Simulation summary

| Formula | Space group | System | Method | Remark | Result |
|---|---|---|---|---|---|
| Al<sub>6</sub>PN<sub>2</sub>As<sub>3</sub> | P31m | neutral Al-on-As antisite (AlAs), vs. pure elements, 36 atoms/cell | RPBE | doubtful: it includes the strain energy of another functional's geometry | E<sub>form</sub> 2.48 eV |
| Pt<sub>3</sub>Ag<sub>2</sub> | C2/m | - | r2SCAN | - | calculated energy band gap 0.00 eV |
| ordered Sn<sub>0.5</sub>Si<sub>0.125</sub>Ge<sub>0.375</sub>O<sub>2</sub> | Pmm2 | - | PBE | - | heat of formation -1.68 eV per atom |
| HfTa4C5 | C2/m | neutral C vacancy (next to 6 Ta), 30-atom cell, from the pure elements | PBEsol | - | E<sub>form</sub> 0.58 eV |
| Sr2PdO3 | Immm | - | rev-vdW-DF2 | - | calculated minimum vertical band gap 0.509 eV |
| WAu | Pm-3m | - | PBEsol | - | V/N 16.4 Å3/atom |
| ordered Ge<sub>1.5</sub>Si<sub>1.5</sub>N<sub>4</sub> | R3 | neutral native N interstitial (N<sub>i</sub>), vs. pure elements, 28 atoms/cell | PBE | doubtful: it includes the strain energy of another functional's geometry | E<sub>form</sub> 3.75 eV |
| ZrNiSi2 | Pmn21 | (100) surface, 7.7 Å film | revPBE | - | electronic DOS in a window of about ±0.2 eV centered on the Fermi energy 0.339 states/eV per atom |
| Fe<sub>3</sub>Co | Pmma | - | EAM (force field) | - | lowest zone-centre optic mode frequency (negative when imaginary) 72.89 cm⁻¹ |
| ordered Mo<sub>0.75</sub>W<sub>0.25</sub>PBr | - | isolated sheet | HSE06 | doubtful: it includes the strain energy of another functional's geometry | mixing energy relative to isostructural MoPBr and WPBr sheets -2.564 meV atom⁻¹ |
| ordered CdS<sub>0.2</sub>Se<sub>0.8</sub> | Imm2 | - | PET-OMat-S (machine-learned potential) | - | V/N 29.1 Å3/atom |
| In<sub>3</sub>PAsSb | P3m1 | - | SevenNet-l3i5 (machine-learned potential) | - | heat of formation -0.16 eV per atom |